In₂AlP₃ (P3m1); GW (G₀W₀@LDA); calculated minimum vertical band gap 1.846 eV
SnGeSi6 (R3m), +1.2% biaxial strain in the (0001) plane; GFN1-xTB (tight binding) (remark: doubtful: the gap is so narrow that the bands may be crossed or inverted); calculated minimum vertical band gap 0.127 eV